Simulation summary

formula, symmetry, method, calculated bandgap energy [eV]
Pb4ZnSeTe4, R3m, DFT (PBEsol), 0.47